DFT results

When Tc (P63/mmc) is measured, the shear modulus is 123 GPa (hcp, polycrystal, 298 K) and the Young's modulus is 322 GPa (hcp, polycrystal, 298 K).
Task: estimate the r2SCAN+rVV10 result for hcp technetium [P6_3/mmc, No. 194].
Answer: shear modulus 137 GPa and E-modulus 359 GPa

Q: What does r2SCAN give for Zr2Co [I4/mcm, No. 140]?
A: The shear modulus is 29 GPa and the E-modulus is 81 GPa.

Q: What does r2SCAN+U give for holmium ferrite perovskite?
A: The shear modulus is 93 GPa and the E-modulus is 240 GPa.

Task: estimate the r2SCAN result for PdSc16W15N48 [P1].
Answer: shear modulus 71 GPa and E-modulus 189 GPa

Q: What does r2SCAN give for Cu5Al [P-62m, No. 189]?
A: The shear modulus is 56 GPa and the E-modulus is 151 GPa.

Q: What does r2SCAN give for Ti5NbRh6 [Immm, No. 71]?
A: The shear modulus is 78 GPa and the E-modulus is 208 GPa.

Q: What does r2SCAN+U give for YFeW2O8 [P-1, No. 2]?
A: The shear modulus is 52 GPa and the E-modulus is 138 GPa.

Q: What does r2SCAN+U+rVV10 give for Na3Fe5O9 [C2/c, No. 15]?
A: The shear modulus is 38 GPa and the E-modulus is 100 GPa.

Task: estimate the r2SCAN result for Mg3Cu2Si2 [Pbcm, No. 57].
Answer: shear modulus 30 GPa and E-modulus 80 GPa

Task: estimate the r2SCAN result for In3Te2 [R-3m, No. 166].
Answer: shear modulus 19 GPa and E-modulus 47 GPa

Q: What does r2SCAN give for Ta3Ni4 [I4/mmm]?
A: The shear modulus is 90 GPa and the E-modulus is 240 GPa.

Q: What does r2SCAN+rVV10 give for magnesium iodate [P3, No. 143]?
A: The shear modulus is 29 GPa and the E-modulus is 72 GPa.